Simulation summary

* PbAlOsO6 (space group P312): r²SCAN shifted to the HSE06 gap long-wavelength limit of the optical refractive index n∞ 3.35, clamped-ion dielectric permittivity ε(∞) 11.2, n(589 nm) 2.72, birefringence in the long-wavelength limit 0.268, birefringence value (Δn) at λ = 589 nm 0.077, direct absorption onset at α = 1 μm⁻¹ 0.89 eV
* Ca4Ni2CuC5 (space group C2/m): r²SCAN elastic tensor component C11 141 GPa, elastic tensor component C12 32.2 GPa, elastic tensor component C13 91.4 GPa, elastic tensor component C22 168 GPa, elastic tensor component C23 40.1 GPa, elastic tensor component C33 115 GPa